Q: What does Boltzmann equation in r2SCAN give for Bi2SiO5 (Cmc2_1)?
A: The wave-like tunneling fraction of the lattice thermal conductivity at 300 K from the Boltzmann transport equation with r2SCAN is 22.60 %, the ratio of largest to smallest principal lattice thermal conductivity at 300 K from the phonon Boltzmann equation at the r²SCAN level is 3.00, the 300 K lattice thermal conductivity (LTC) in the lowest-κ direction from r2SCAN Boltzmann transport calculations is 1.07 W m-1 K-1, the mean relative spectral width of the phonon modes at 300 K from Boltzmann transport theory at the r²SCAN level is 4.15 % and the avg. lattice thermal conductivity (LTC) at 300 K with the r2SCAN meta-GGA is 2.01 W m-1 K-1.

Task: estimate the Boltzmann equation in r2SCAN+rVV10 result for ilmenite-type LiAsO3 (R-3).
Answer: wave-like tunneling fraction of the lattice thermal conductivity at 300 K from the Boltzmann transport equation with r2SCAN 1.75 %, ratio of largest to smallest principal lattice thermal conductivity at 300 K from the phonon Boltzmann equation at the r²SCAN level 3.61, 300 K lattice thermal conductivity (LTC) in the lowest-κ direction from r2SCAN Boltzmann transport calculations 8.14 W m-1 K-1, mean relative spectral width of the phonon modes at 300 K from Boltzmann transport theory at the r²SCAN level 1.40 % and average κ_lat (r2SCAN+vdW, 300 K) 22.3 W m-1 K-1

Q: What does Boltzmann equation in r2SCAN+rVV10 give for Cu3NbTe2S2 (Cmm2)?
A: The wave-like tunneling fraction of the lattice thermal conductivity at 300 K from the Boltzmann transport equation with r2SCAN is 0.75 %, the ratio of largest to smallest principal lattice thermal conductivity at 300 K from the phonon Boltzmann equation at the r²SCAN level is 1.13, the 300 K lattice thermal conductivity (LTC) in the lowest-κ direction from r2SCAN Boltzmann transport calculations is 5.78 W m-1 K-1, the mean phonon Γ/ω (r2SCAN+vdW, 300 K) is 1.4 % and the average κ_lat (r2SCAN+vdW, 300 K) is 6.26 W m-1 K-1.

Task: estimate the Boltzmann equation in r2SCAN+rVV10 result for InGeSe (R-3m).
Answer: wave-like tunneling fraction of the lattice thermal conductivity at 300 K from the Boltzmann transport equation with r2SCAN 0.37 %, 300 K lattice thermal conductivity (LTC) in the lowest-κ direction from r2SCAN Boltzmann transport calculations 1.93 W m-1 K-1, mean relative spectral width of the phonon modes at 300 K from Boltzmann transport theory at the r²SCAN level 0.59 % and average κ_lat (r2SCAN+vdW, 300 K) 11.5 W m-1 K-1

Q: What does Boltzmann equation in r2SCAN+rVV10 give for Ga4GeSb2Te (I-42m)?
A: The wave-like tunneling fraction of the lattice thermal conductivity at 300 K from the Boltzmann transport equation with r2SCAN is 0.82 %, the ratio of the largest to the smallest principal lattice thermal conductivity at 300 K in r2SCAN with van der Waals interactions is 1.14, the κ_lat along the lowest-conductivity axis (T = 300 K, r2SCAN+rVV10) is 12.33 W m-1 K-1, the mean phonon Γ/ω (r2SCAN+vdW, 300 K) is 0.8 % and the direction-averaged lattice contribution to the thermal conductivity at 300 K from Boltzmann transport theory at the r2SCAN level is 13.46 W m-1 K-1.

Task: estimate the Boltzmann equation in r2SCAN+rVV10 result for Sc2GeSe (R-3m).
Answer: wave-like tunneling fraction of the lattice thermal conductivity at 300 K from the Boltzmann transport equation with r2SCAN 1.00 % and mean relative spectral width of the phonon modes at 300 K from Boltzmann transport theory at the r²SCAN level 0.60 %

Q: What does Boltzmann equation in r2SCAN+rVV10 give for ordered Hg0.5Zn0.5S (R3m)?
A: The wave-like tunneling fraction of the lattice thermal conductivity at 300 K from the Boltzmann transport equation with r2SCAN is 7.00 %, the ratio of largest to smallest principal lattice thermal conductivity at 300 K from the phonon Boltzmann equation at the r²SCAN level is 2.16, the 300 K lattice thermal conductivity (LTC) in the lowest-κ direction from r2SCAN Boltzmann transport calculations is 0.85 W m-1 K-1, the mean relative spectral width of the phonon modes at 300 K from Boltzmann transport theory at the r²SCAN level is 5.40 % and the average κ_lat (r2SCAN+vdW, 300 K) is 1.5 W m-1 K-1.

Task: estimate the Boltzmann equation in r2SCAN result for Cd2Si2SbAs3 (C2).
Answer: wave-like tunneling fraction of the lattice thermal conductivity at 300 K from the Boltzmann transport equation with r2SCAN 1.30 %, ratio of largest to smallest principal lattice thermal conductivity at 300 K from the phonon Boltzmann equation at the r²SCAN level 1.14, 300 K lattice thermal conductivity (LTC) in the lowest-κ direction from r2SCAN Boltzmann transport calculations 5.45 W m-1 K-1, mean relative spectral width of the phonon modes at 300 K from Boltzmann transport theory at the r²SCAN level 1.17 % and direction-averaged lattice contribution to the thermal conductivity at 300 K from Boltzmann transport theory at the r2SCAN level 5.71 W m-1 K-1

Q: What does Boltzmann equation in r2SCAN+rVV10 give for ilmenite-type SnTiO3 (R-3)?
A: The wave-like tunneling fraction of the lattice thermal conductivity at 300 K from the Boltzmann transport equation with r2SCAN is 3.15 %, the mean relative spectral width of the phonon modes at 300 K from Boltzmann transport theory at the r²SCAN level is 3.16 % and the direction-averaged lattice contribution to the thermal conductivity at 300 K from Boltzmann transport theory at the r2SCAN level is 10.58 W m-1 K-1.

Task: estimate the Boltzmann equation in r2SCAN result for ZnBa2O3 (C2/c).
Answer: wave-like tunneling fraction of the lattice thermal conductivity at 300 K from the Boltzmann transport equation with r2SCAN 20.53 %, ratio of largest to smallest principal lattice thermal conductivity at 300 K from the phonon Boltzmann equation at the r²SCAN level 1.22, 300 K lattice thermal conductivity (LTC) in the lowest-κ direction from r2SCAN Boltzmann transport calculations 1.79 W m-1 K-1, mean relative spectral width of the phonon modes at 300 K from Boltzmann transport theory at the r²SCAN level 4.07 % and avg. lattice thermal conductivity (LTC) at 300 K with the r2SCAN meta-GGA 1.94 W m-1 K-1

Q: What does Boltzmann equation in r2SCAN give for perovskite SnCaO3?
A: The wave-like tunneling fraction of the lattice thermal conductivity at 300 K from the Boltzmann transport equation with r2SCAN is 7.85 %, the ratio of largest to smallest principal lattice thermal conductivity at 300 K from the phonon Boltzmann equation at the r²SCAN level is 1.07, the minimum over directions of the r2SCAN lattice thermal conductivity (LTC) at 300 K is 6.59 W m-1 K-1, the mean relative spectral width of the phonon modes at 300 K from Boltzmann transport theory at the r²SCAN level is 1.96 % and the direction-averaged lattice contribution to the thermal conductivity at 300 K from Boltzmann transport theory at the r2SCAN level is 6.84 W m-1 K-1.
In experiments on it, the thermal conductivity is 0.0327 W/(cm K) (318.7 K, specimen density 5.08 g/cm3, 0.57% water absorption).

Task: estimate the Boltzmann equation in r2SCAN result for Zr2MgO5 (Cmcm).
Answer: wave-like tunneling fraction of the lattice thermal conductivity at 300 K from the Boltzmann transport equation with r2SCAN 4.73 %, ratio of largest to smallest principal lattice thermal conductivity at 300 K from the phonon Boltzmann equation at the r²SCAN level 1.29, 300 K lattice thermal conductivity (LTC) in the lowest-κ direction from r2SCAN Boltzmann transport calculations 8.06 W m-1 K-1, mean relative phonon linewidth at 300 K (r2SCAN) 2.6 % and direction-averaged lattice contribution to the thermal conductivity at 300 K from Boltzmann transport theory at the r2SCAN level 9.50 W m-1 K-1